DFT results

LAK gives a stack of amorphous HfO2 between TiN(001) electrodes with 5.2 extra O atoms/nm² (remark: one small model of the interface) a sheet density of Bader electrons gained by the electrode of -5.45 per nm².